When the (20-1) surface of Ca3N2 (space group C2/m) is calculated with DFT-r2SCAN, the VBM depth below vacuum is 2.15 eV. We ran DFT-r2SCAN on NiMgGe (space group No. 129) and found that its electrical resistivity due to phonon scattering at room temperature in the direction of highest conductivity, calculated with r²SCAN is 15.93 μΩ cm, its resistivity anisotropy ρ_max/ρ_min (r2SCAN) is 1.19, its ρ_ph(77 K) from Ziman's formula with r2SCAN is 2.92 μΩ cm, its phonon-limited (1/ρ)(dρ/dT) at room temperature from r2SCAN is 0.357 % per K, its Drude relaxation time at room temperature (r2SCAN) is 8.6 fs and its ħω_p (r²SCAN) is 5.81 eV.